First-principles data

formula, space group, system, theory, remark, result
non-crystalline In-Zn oxide of metal composition In:Zn = 1:2, -, "Zn atom (bonded to 3 O and 1 H; to 4 O without the defect; 1.94 Å from the defect) at an O vacancy holding one H (charge -1; as H on metal; the missing O was bonded to 4 Zn; nearest metals Zn at 1.7 Å, Zn at 1.7 Å, Zn at 1.9 Å, Zn at 2.3 Å and Zn at 3.2 Å)", r2SCAN, "such values missed their lab check; a learned potential made the glass; it may ionize in a larger cell; metals trap two of the electrons, and in HSE06 such forms are almost never as stable as charge +1", ⁶⁷Zn quadrupolar coupling constant C_Q -19.8 MHz; EFG tensor asymmetry 0.74
4H-SiC, P63mc, "C on Si's site next to F on C's site, on the hexagonal site of Si and the quasi-cubic site of C, net spin 1 μB at charge +2 and 0 μB at charge +1", DD-r²SCAN, may be a broken-symmetry spin state; such values missed their lab check, "relaxation energy in charge state +2, from the equilibrium geometry of charge state +1 0.63 eV; relaxation energy in charge state +1, from the equilibrium geometry of charge state +2 0.52 eV"
"hydroxylated anatase TiO2(001), with 4.7 terminal OH per nm²", -, "reaction O-TiBr3* + H2O → O-TiBr2(OH)* + HBr (co-reactant's ligand exchange; following O-H* + TiBr4 → O-TiBr3* + HBr; the grafted Ti is bonded to one O and one OH of the surface), 1.28 nm² cell", r²SCAN+rVV10, not checked against measurements, "adsorption energy before reaction (negative if bound) -0.87 eV; reaction energy with both reactants and products at infinite separation 0.10 eV; reaction energy at the most stable site found, from separated reactants to separated products -0.18 eV; E(adsorbed products) − E(separated reactants), before desorption -0.32 eV; desorption energy of the gas-phase product 0.42 eV"
the reaction Mo(C6H6)2* → Mo(C6H6)* + C6H6* on Mo(321), -, -, RPBE//rev-vdW-DF2, "this method puts whole depositions too far uphill; an adsorbate's ring lies on the surface, and has nearly left its metal", ΔEr (each adsorbed species calculated separately) -0.66 eV
amorphous In-Ga-Zn-O (In:Ga:Zn = 3:1:1), -, "O atom (bonded to 2 In and 1 Ga at 1.83 to 2.09 Å), defect-free, quenched sample 7", r2SCAN, such values missed their lab check; a learned potential made the glass, C_Q(¹⁷O) 5.47 MHz; EFG tensor asymmetry 0.22
non-crystalline In-Ga oxide of metal composition In:Ga = 2:1, -, "O atom (bonded to 4 In; 3.59 Å from the defect) at interstitial H (charge -1; as a hydroxyl; nearest metals In at 2.8 Å, In at 2.8 Å, In at 3.0 Å, In at 3.0 Å and In at 3.2 Å)", r2SCAN, "not checked against measurements; a learned potential made the glass; metals trap two of the electrons, and in HSE06 such forms are almost never as stable as charge +1; includes a lasting rearrangement of the glass; without the cell's charged background, about 0.2 eV higher per unit of positive charge; with the core hole its sign may differ", initial-state O 1s core-level binding energy shift relative to the O average in the defect-free film -0.42 eV; initial-state oxygen 1s core-electron binding energy minus that of the same atom without the defect 0.06 eV
elementary step Al(C2H5)2(ads) + ZrBr4(ads) → Al(C2H5)2Br(ads) + ZrBr3(ads) on Al-terminated D0_23 ZrAl3(110), -, -, rev-vdW-DF2, a reactant or product has no intact minimum, "length of the breaking Zr-Br bond in the transition state 4.42 Å; transition-state Al–Br distance for the bond being formed 3.14 Å; absolute value of the transition-state imaginary frequency, frozen slab 42 cm⁻¹; Q_ads^TS (Bader, net) -1.77 e"
IrF6/Ir(100), -, -, r²SCAN+rVV10//rev-vdW-DF2, the same calculation in rev-vdW-DF2 missed its lab check, "ΔE_ads (negative for stable adsorption) -2.87 eV; E_form (ref. Ir(s), HF(g), H2(g)) 3.03 eV"
α-cristobalite SiO2(101) with a single-silanol density of 4.9 nm⁻², -, "band of the O-H stretch of weakly hydrogen-bonded OH bonded to Si (2 modes per cell) at the reacting site before the step B-O-H* + HfCl4 → B-O-HfCl3* + HCl (earlier: BCl3 binds at O-H and loses Cl as HCl, then H2O replaces the grafted group's Cl with OH, releasing HCl (twice)), 1.6 nm² cell", rev-vdW-DF2, not checked against measurements, per-cell infrared absorption intensity for light polarized normal to the surface 5.8 km/mol
the reaction Ru(acac)3* + O* → Ru(CH3C(O)CHC(CH2)O)(acac)2* + OH* on Ru(10-15) precovered with 5.9 O per nm², -, "1.69 nm² cell, acac: acetylacetonate", rev-vdW-DF2, "this method missed its lab check on clean surfaces' barriers; the layer rearranges into a higher form than its reference, and a lower one may exist; the search may have missed a lower arrangement of the layer", reaction barrier referenced to the separately adsorbed reactants 1.06 eV
non-crystalline Ga-Zn oxide of metal composition Ga:Zn = 5:1, -, "O atom (bonded to 2 Ga and 1 Zn; 3.21 Å from the defect) at an O vacancy (charge 0; the missing O was bonded to 3 Ga; nearest metals Ga at 1.3 Å, Ga at 1.4 Å, Ga at 3.0 Å, Ga at 3.2 Å and Ga at 3.5 Å)", r2SCAN, "such values missed their lab check; a learned potential made the glass; includes a lasting rearrangement of the glass; the sign means little, as η is near 1", C_Q(¹⁷O) 5.50 MHz; EFG tensor asymmetry 0.96
CuZn, Pm-3m, "in tension along [111], other stresses relaxed", PBEsol, -, true tensile stress σ at ε = 1% 2.47 GPa; true tensile stress σ at ε = 2.5% 5.49 GPa
underdense amorphous InGaZnO4 of density 5.53 g/cm³, -, "O atom (bonded to 1 In, 1 Ga and 2 Zn; 3.21 Å from the defect) at an O vacancy with one H 4.3 Å away (charge +1; as H on metal; the missing O was bonded to 3 Ga and 1 Zn; the metals nearest to the vacant site are Ga at 2.1 Å, Zn at 2.2 Å, Ga at 2.4 Å, Ga at 2.5 Å and Ga at 3.1 Å)", r2SCAN, "not checked against measurements; a learned potential made the glass; the structure isn't a minimum in HSE06; without the cell's charged background, about 0.2 eV higher per unit of positive charge; with the core hole its sign may differ", initial-state O 1s core-level binding energy shift relative to the O average in the defect-free film 0.74 eV; initial-state oxygen 1s core-electron binding energy minus that of the same atom without the defect 0.23 eV
a Si vacancy near the interface of Si4O5N2 on Si(001), -, 3.4 Å into the Si from interface 1, TASK, one site in one model; one charge is only metastable; a nearby site is lower; a lower state of another sort isn't counted; a broken-symmetry spin state; the same calculation in HSE06 missed its lab check, "ε(+1/0) − E_VBM, Si -0.18 eV"
excess Ta atom in non-crystalline In2O3, -, "charge +5, Fermi level at mid-gap, mean over cells' lowest sites", DD-PBE0 on r²SCAN geometries, not checked against measurements; a learned potential made the glass, E_sol (ref. free Ta atom) -18.33 eV
reaction Ru(tmm)(CO)3* → Ru(CO)3* + tmm* on Al-terminated RuAl(100) precovered with 16.1 H per nm², -, "1.61 nm² cell, tmm: trimethylenemethane", r²SCAN+rVV10//rev-vdW-DF2, the same calculation in rev-vdW-DF2 missed its lab check on clean surfaces' barriers; DFT didn't follow the whole path, transition-state energy relative to the adsorbed reactant 0.70 eV; ETS − E(gas-phase reactant) -2.16 eV
non-crystalline In-Zn oxide of metal composition In:Zn = 5:1, -, "Zn atom (bonded to 4 O; 3.85 Å from the defect) at interstitial H (charge -1; as a hydroxyl; nearest metals Zn at 2.5 Å, In at 2.6 Å, In at 2.9 Å, In at 2.9 Å and In at 3.0 Å)", HSE06 on r²SCAN geometries, "such values missed their lab check; a learned potential made the glass; it may ionize in a larger cell; metals trap two of the electrons, and in HSE06 such forms are almost never as stable as charge +1; the sign means little, as η is near 1", ⁶⁷Zn quadrupolar coupling constant C_Q -27.4 MHz
Ru2Al3, I4/mmm, "palladium incorporated on the aluminum sublattice (Pd_Al), the lowest of the inequivalent sites, rich limits set by the pure elements or spontaneous vacancies, ignoring other compounds", r2SCAN, not checked against measurements, heat of solution of bulk palladium at the Ru-rich limit 0.55 eV; heat of solution of bulk palladium at the Al-rich limit 1.82 eV
bare alpha-Al2O3 (1-102), -, "reacted EtSH (split into C2H5S (on Al) and H (on O)), coverage 0.82 per nm²", r²SCAN on r²SCAN+rVV10 geometries, other products may be lower, vacuum-level shift upon adsorption (vs. the adsorbate-free surface) 0.00 eV
bare rutile SnO2(110), -, "ordered monolayer of the thiol C10H5F17S (R-SH → RS* + H*, R = 1H,1H,2H,2H-perfluorodecyl, H* on a surface anion), 2.33 molecules per nm², 1 per cell", rev-vdW-DF2, this kind of calculation missed its lab check; sensitive to the slab's thickness; such changes were mostly too negative, "work function shift ΔΦ on coating (vacuum-level step, excluding band bending) -0.06 eV"
reaction Ta(Cp)* → Ta* + (Cp)* on Si-terminated TaSi2(10-12) precovered with 15.7 Si per nm², -, 1.53 nm² cell, r²SCAN+rVV10//rev-vdW-DF2, this method puts whole depositions too far uphill; the surface itself rearranges; the layer rearranges into a lower form than its reference; an adsorbed state may be short-lived; the layer has a lower arrangement that the search missed; the layer is metastable, ΔEr (each adsorbed species calculated separately) 1.15 eV
amorphous In-Ga-Zn-O (In:Ga:Zn = 3:2:1), -, "Ga atom (bonded to 5 O; 2.54 Å from the defect) at an O vacancy (charge +2; the missing O was bonded to 1 In, 1 Ga and 2 Zn; nearest metals In at 2.2 Å, Zn at 2.3 Å, Ga at 2.5 Å, Zn at 2.6 Å and In at 3.6 Å)", r2SCAN, "not checked against measurements; a learned potential made the glass; includes a lasting rearrangement of the glass; without the cell's charged background, about 0.2 eV higher per unit of positive charge; with the core hole its sign may differ", initial-state Ga 1s core-level binding energy shift relative to the Ga average in the defect-free film 0.70 eV; initial-state gallium 1s core-electron binding energy minus that of the same atom without the defect 0.23 eV
zinc-blende InSb, F-43m, "interstitial C, in the growth that favours it most, with chemical potentials relative to the elements of 0 eV for C", r²SCAN+rVV10 with HSE06 band edges, an unsure finite-size correction; a lower state may be missing; not checked against measurements, defect formation energy at the valence band maximum (q = 0) 4.79 eV; defect formation energy at the valence band maximum (q = -1) 5.76 eV
gaseous AlF2Cl, -, name: chlorodifluoroaluminium, G0W0@ωB97X-D3(BJ)//ωB97X-D3(BJ), not checked against measurements, "IE of occupied level 2, numbered from the top with degenerate levels merged 13.1 eV; IE of occupied level 3, numbered from the top with degenerate levels merged 14.6 eV; IE of occupied level 4, numbered from the top with degenerate levels merged 15.6 eV; IE of occupied level 5, numbered from the top with degenerate levels merged 16.2 eV; IE of occupied level 6, numbered from the top with degenerate levels merged 16.9 eV; IE of occupied level 7, numbered from the top with degenerate levels merged 17.9 eV"
"NH2/NH-terminated β-Si3N4(0001) (6.0 and 6.0 nm⁻², respectively)", -, "etch step (*N)2(*NH)Si(NH2) + HF(g) + H2O(g) → (*N)2SiF(NH2)···*NH2 + H2O(g) (HF adding across the Si-N back bond (to *NH), with H2O as the proton's relay), 1.50 nm² cell", transition-state theory on ωB97M-V//r²SCAN+rVV10, r2SCAN+rVV10 missed its lab check on barriers; a lower path may exist; the products lie above the transition state; this method's largest rise lies between other states, log10 of the rate constant (s⁻¹) from the adsorbed state at 25 °C -11.9; log10 of the rate constant (s⁻¹) from the adsorbed state at 250 °C -1.6; log10 of the rate constant (s⁻¹) from the adsorbed state at 600 °C 3.9
Si2N2O, Cmc21, "phosphorus incorporated on the silicon sublattice neighboring carbon incorporated on the nitrogen sublattice (P_Si–C_N), charge -1, spin 1/2, about C1 symmetry, nucleus: Si with 1 O at 1.63 Å and 3 N at 1.73 to 1.75 Å, 2.99 Å from the atom with the most spin", DD-PBE0 on HSE06 geometries, this charge is never the stable one, N↑ − N↓ in the atom's Voronoi cell 0.005 electrons
reaction Nb(CH3O)5(g) + 2 SiH2I2(g) → NbSi2(s) + 5 HCHO(g) + 5/2 H2(g) + 4 HI(g), -, -, RPBE//rev-vdW-DF2, "this method missed its lab check, putting depositions too far uphill", ΔE_rxn (electronic) 8.93 eV; reaction free energy at 200 °C with each gas at 1 bar 2.52 eV; reaction free energy at 300 °C with each gas at 1 bar 1.43 eV; reaction free energy at 400 °C with each gas at 1 bar 0.34 eV
gaseous MoO(NH2)2, -, name: diamidooxomolybdenum, G0W0@ωB97X-D3(BJ)//ωB97X-D3(BJ), not checked against measurements; a ground state's spin is unsure, "IE of occupied level 7, numbered from the top with degenerate levels merged 14.5 eV; IE of occupied level 8, numbered from the top with degenerate levels merged 17.0 eV; IE of occupied level 9, numbered from the top with degenerate levels merged 26.5 eV; IE of occupied level 10, numbered from the top with degenerate levels merged 27.5 eV"
the reaction Rh(MeCp)(chd)* → Rh(cyclo[C(CH2)CHCHCHCH])(chd)* + H* on Rh(211) precovered with 1.7 (MeCp) per nm², -, "1.78 nm² cell, chd: 1,3-cyclohexadiene", harmonic transition-state theory on rev-vdW-DF2, "this method missed its lab check on clean surfaces' barriers; an adsorbed state may be short-lived; the layer has a lower arrangement that the search missed; may be too fast, as any rise to the separated fragments isn't counted", base-10 logarithm of the forward reaction rate constant in s⁻¹ at 200 °C 7.8; base-10 logarithm of the forward reaction rate constant in s⁻¹ at 300 °C 8.7; base-10 logarithm of the forward reaction rate constant in s⁻¹ at 400 °C 9.3
clean germanium (100) surface with p(2×2) dimer buckling, -, "band of the skeletal bend at N bonded to two C, Ge and Hf (mixed with the skeletal bend at Ge bonded to three Ge and N; rock of CH3 bonded to C; the highest in wavenumber of 3 such; one mode per cell) at the reacting site after the step Hf(NEtMe)4 → Hf(NEtMe)3* + NEtMe*, 1.3 nm² cell", PBEsol, another conformer than in r2SCAN+rVV10; the product may have lower forms, band position (harmonic approximation) 540 cm⁻¹
reaction Si2Cl6* → 2 SiCl3* on Si-terminated CoSi2(111) precovered with 1.3 iPr-amd per nm², -, "1.49 nm² cell, iPr-amd: N,N'-diisopropylacetamidinate", harmonic transition-state theory on RPBE//rev-vdW-DF2, "only an estimate, as no saddle converged; may be too fast, as any rise to the separated fragments isn't counted", "log10 γ (reaction probability per gas-phase collision with the surface, no blocking by the layer, 300 °C) -36.9"
the reaction Hf(NH)I4* + H* → Hf(NH)I3* + HI* on Hf/N-terminated HfN(100), -, -, RPBE//rev-vdW-DF2, "a much lower path may exist; the path's real top is probably higher; only an estimate, as no saddle converged; a reactant or product has no intact minimum", reaction barrier referenced to the separately adsorbed reactants 2.23 eV